Computed values

r²SCAN run on Be19SiS19 (P3) finished: magnetization M = 0.00 μB per atom
r²SCAN run on Sc2FeCo5B2 (P4/mbm) finished: shear modulus of elasticity = 125 GPa, elastic modulus = 307 GPa
r2SCANh run on Ti2Si2O7 (C2/m, No. 12) finished: magnetization M = 0.00 μB per atom
PBEsol ΔSCF run on Ca2Gd4Al7Si3O23N (C2, No. 5), site: Gd4 finished: Stokes shift energy of trivalent cerium = 0.29 eV